Computed values

Formula	Case	Method	Remark	Ea relative to separately adsorbed reactants [eV]
the reaction Ir(CH2CHCH2)(CO)3* + O* → Ir(CH2CHCH)(CO)3* + OH* on Ir(100)	-	r²SCAN+rVV10//rev-vdW-DF2	the same calculation in rev-vdW-DF2 missed its lab check	1.36
reaction Rh(MeCp)(chd)* + O* → Rh(MeCp)* + cyclo[CH(O)CHCH2CH2CHCH]* on Rh(211) precovered with 7.9 O per nm²	1.78 nm² cell, chd: 1,3-cyclohexadiene	optB88-vdW//rev-vdW-DF2	the same calculation in rev-vdW-DF2 missed its lab check on clean surfaces' barriers; the layer rearranges into a higher form than its reference, and a lower one may exist; an adsorbate's ring lies on the surface, and has nearly left its metal; the barrier may be too low, as DFT didn't follow the whole path; an earlier saddle may be higher	1.07
ALD surface step Ru(CO)₅* + O* → Ru(CO)₄* + CO₂* on Ru(0001) with 10.1 nm⁻² of preadsorbed O	1.59 nm² cell	rev-vdW-DF2	this method missed its lab check on clean surfaces' barriers; an adsorbed state may be short-lived; the path may rise further; only an estimate, as no saddle converged	1.89